DFT results

## CdI₄V (space group No. 12)
optB88-vdW results
formation energy per atom: -1.01 eV per atom

## AgBr₆CaLiPb (space group No. 146)
rSCAN results
remark: doubtful: it includes the strain energy of another functional's geometry
formation energy per atom: -1.54 eV per atom

## BCo₂NiY (space group No. 123)
r2SCAN+rVV10 results
formation energy per atom: -0.26 eV per atom

## InAl2P2As (space group Imm2)
DFT (r2SCAN) results
formation energy per atom: -0.59 eV per atom

## AlO₄Sb (space group No. 65)
DFT (LDA) results
formation energy per atom: -2.43 eV per atom

## MgMnP (space group P4/nmm)
DFT (LDA) results
remark: doubtful: it includes the strain energy of another functional's geometry
formation energy per atom: -0.41 eV per atom

## O₁₈Se₅Te₃ (space group No. 146)
MACE-MPA-0+D3(BJ) (machine-learned potential) results
formation energy per atom: -0.88 eV per atom

## BSi₂Ta₆ (space group No. 189)
hybrid DFT (HSE06) results
remark: doubtful: it includes the strain energy of another functional's geometry
formation energy per atom: -0.54 eV per atom